Computed values

1. AlMo8 [C2/m]: r2SCAN ρ_calc 9.417 g cm⁻³, mean nearest-neighbour distance 2.691 Å, length of lattice vector a 9.946 Å, lattice parameter b 9.435 Å, c-axis lattice parameter 3.148 Å, β (conventional cell) 108.4 °
2. Ni2PdCoFe4 [I4/mmm]: r2SCAN total magnetic moment per atom 1.85 μB/atom